Simulation summary

When Ti2NbCo6Ni3 (R3m) is calculated with HSE06, the heat of formation is 0.1 eV/atom.